Calculated properties

1. monoclinic Cd5Hg7S12 in Pm: MACE-MPA-0+D3(BJ) (machine-learned potential) ω_max(Γ) of the simulation cell 282.4 cm-1, ΔH_mix relative to CdS (R3m) and HgS (R3m) 2.807 meV per atom
2. Mg4Hg6Te5S3Se2 in C2: PET-OMAD-S+D3(BJ) (machine-learned potential) ω_max(Γ) of the simulation cell 345.6 cm-1, ΔH_mix relative to Mg2Hg3S4Se (I-4m2) and Mg2Hg3Te4Se (I-4m2) 26.66 meV per atom
3. tetragonal TiVO4 in I41md: PET-OMat-S (machine-learned potential) ω_max(Γ) of the simulation cell 767.9 cm-1, ΔH_mix relative to VO2 (P42/mnm) and TiO2 (P42/mnm) 13.85 meV per atom
4. cubic Zr4Au4Al3Ga in P-43m: r²SCAN+D3(BJ)-ATM ω_max(Γ) of the simulation cell 302.5 cm-1, ΔH_mix relative to ZrAuGa (F-43m) and ZrAuAl (F-43m) -0.280 meV per atom
5. monoclinic Nb3Co2Rh in Cm: MACE-MPA-0 (machine-learned potential) ω_max(Γ) of the simulation cell 224.1 cm-1, ΔH_mix relative to NbRh (P2/m) and NbCo (P2/m) 16.96 meV per atom
6. Y4SeS3Te2 in C2: PET-OMAD-S (machine-learned potential) ω_max(Γ) of the simulation cell 313.5 cm-1, ΔH_mix relative to Y2Se2Te (Immm) and Y2S2Te (Immm) 3.836 meV per atom
7. monoclinic ordered In0.5Al0.5P in Cm: r2SCAN ω_max(Γ) of the simulation cell 427.0 cm-1
8. Sc2MgS4 thiospinel: PBEsol ω_max(Γ) of the simulation cell 363.6 cm-1